Computed values

[r²SCAN+rVV10] MgZn4S5 in I-4: volume = 19.9 Å³ per atom
[r2SCAN] MgZn2Te3 in Cc, (101) surface: γ_surf = 0.33 J m-2
[r2SCAN] NiFeS4 in P21/c, No. 14: ΔH_f = -0.46 eV per atom
[r²SCAN+U] Na3MoO4 in Pmn21 (remark: the magnetic order is undecided): maximum local magnetic moment = 0.44 Bohr magnetons, magnetization = 0.09 T, magnetic energy difference ΔE = E_other − E_FM (lowest-energy other order) = 0.0 meV per magnetic atom
[r²SCAN+U] SnV3O9 in Cc, No. 9 (remark: the magnetic order is undecided): maximum local magnetic moment = 0.56 Bohr magnetons, magnetization = 0.06 T, magnetic energy difference ΔE = E_other − E_FM (lowest-energy other order) = 1 meV per magnetic atom
[r2SCAN] antiperovskite Rb3AuO(100) slab in Pm-3m, No. 221: γ_surf = 0.20 J m-2
[r2SCAN] Ag3Zr2F14(100) slab in C2/m, No. 12: VBM depth below vacuum = 8.13 eV
[r2SCAN] Mg3MnNi2 in Fd-3m, No. 227: mass per unit volume = 4.33 g cm⁻³, energy above the lowest-energy combination of other phases = -11 meV/atom, cohesive energy per atom = 3.11 eV per atom, DOS at E_F = 0.55 per eV per atom